First-principles data

Formula & Space group & Case & Theory & Remark & Result & lab value \\
\hline
palladium (Pd) & - & (0 0 1) face, 9.8 Å thick film & revPBE & doubtful: it includes the strain energy of another functional's geometry & surface energy 1.36 J/m² & Pd (fcc, Fm-3m): mean surface energy 2.1 J/m² \\
Li4CuFeCl8 & C2/m & - & PBEsol & - & formation energy -1.34 eV per atom & - \\
TiRe2 & P63/mmc & - & PBEsol & - & bulk modulus 277 GPa & - \\
YSiGeTaO8 & I-4m2 & - & PBE & - & density 5.861 g/cm³; mean distance to the nearest neighbour 1.787 Å; lattice constant a 6.788 Å; lattice constant c 6.130 Å; mean distance from Si to its 4 nearest neighbours 1.660 Å; mean distance from Ge to its 4 nearest neighbours 1.757 Å & - \\
AgAlSSe & Cc & (010) surface, 4.2 Å film & PBE & - & theoretical band gap 2.71 eV & - \\
Ni3Al4 & C2/m & (001) surface, 9.1 Å film & WC & doubtful: it includes the strain energy of another functional's geometry & surface energy 1.60 J/m² & - \\
Ge3Si3P4As2 & - & S at the As position (next to 2 Ge and 1 Si) in a sheet, 25% S substitution & r2SCAN & doubtful & work function 3.78 eV & - \\
NiCuZn2(1 1 0) slab & Pmmm & 4.2 Å thick film & PBEsol & - & mean distance to the nearest neighbour 2.471 Å; distance between the film's outermost nuclei 2.376 Å; shortest distance between two atoms 2.413 Å & - \\
NaLiS2 & P3m1 & neutral S antisite on the Li site (site 2 of 4), 48-atom cell, chemical potentials of the pure elements & PBE & - & formation energy 3.71 eV & - \\
Hf2MoWO10 & Cm & - & LDA & - & volume 13.1 Å³ per atom & - \\
hcp Fe & P63/mmc & (0001) surface, 7.7 Å film & LDA & doubtful & work function 5.12 eV & Fe (Im-3m): work function 4.67 eV \\
YSeH(11-20) slab & P-6m2 & 5.7 Å thick film & PBEsol & - & distance between the film's outermost nuclei 4.061 Å; shortest distance between two atoms 2.030 Å & - \\
IrCuAl2 & P63mc & (10-10) surface, 3.6 Å film & revPBE & - & work function 4.10 eV & - \\
Mg2SnSiN4 & I-4 & neutral Sn antisite on the Si site, 32-atom cell, chemical potentials of the pure elements & PBE & doubtful: it includes the strain energy of another functional's geometry & formation energy 4.53 eV & - \\
LiSrSbS3 & P21/c & Co at the Li position, substituted fraction x = 1/4 & AM05 & - & net spin moment of the cell 2.005 μB; largest spin moment on one atom 1.755 μB & - \\
B2NP(11-20) slab & R3m & 7.2 Å thick film & HSE06 & - & electron affinity 4.41 eV & - \\
orthorhombic magnesium silicon nitride(0 1 0) slab & Pna21 & 9.7 Å thick film & PET-MAD-S 1.6+D3(BJ) (machine-learned potential) & - & surface energy 2.38 J/m² & - \\
Ru2PtNi(1 1 0) slab & P4mm & 7.6 Å thick film & PBE & - & work function 5.08 eV & - \\
NaLiTa2O6 & R3 & - & SCAN & doubtful: it includes the strain energy of another functional's geometry & formation energy -2.92 eV per atom & - \\
Ga3PAs2(1 0 0) slab & Imm2 & 3.9 Å thick film & PBE & - & electron affinity 3.64 eV & - \\
WOS(1 0 0) slab & Cmmm & 13.8 Å thick film & PET-MAD-S 1.6 (machine-learned potential) & - & surface energy 0.58 J/m² & - \\
Ti6BSn2 & P-62m & - & LDA & - & density of states within about 0.4 eV of the Fermi level 0.836 states/eV per atom & - \\
TiFeS2(10-10) slab & P-3m1 & 11.6 Å thick film & vdW-DF2 & doubtful: it includes the strain energy of another functional's geometry & surface energy 0.57 J/m² & - \\
PtPdTe2Se2 & Pm & neutral Te-on-Pd antisite, 24-atom cell & PBE & - & density of states within about 0.4 eV of the Fermi level 0.406 states/eV per atom & - \\
TiZrNTe2 & R3m & 2D sheet, 1-layer slab & LDA & doubtful & work function 4.70 eV & - \\
CuAl2-type Ta2Ni & I4/mcm & Co at the Ni position, 6.25% Co substitution & PBEsol & - & density of states within about 0.4 eV of the Fermi level 0.907 states/eV per atom & - \\
MgZrRuIn(1 1 0) slab & P4mm & 11.6 Å thick film & PET-OMat-S (machine-learned potential) & - & surface energy 1.28 J/m² & - \\
Sn4GeSeTe4(11-20) slab & R3m & 4.3 Å thick film & PBEsol & - & surface energy 0.26 J/m² & - \\
ZrMoS4 & P3m1 & - & PBE+D3(BJ) & - & lattice constant a 6.672 Å; lattice constant c 12.03 Å & - \\
WPtPd(1 0 0) slab & Imm2 & 6.9 Å thick film & PBE & - & work function 4.82 eV & - \\
MgZnTe2 & P3m1 & (11-20) surface, 8.8 Å film & PBE & doubtful: it includes the strain energy of another functional's geometry & surface energy 0.22 J/m² & - \\
W2Ag(0 0 1) slab & Fmmm & 20.8 Å thick film & PBEsol & - & density of states within about 0.2 eV of the Fermi level 0.750 states/eV per atom & - \\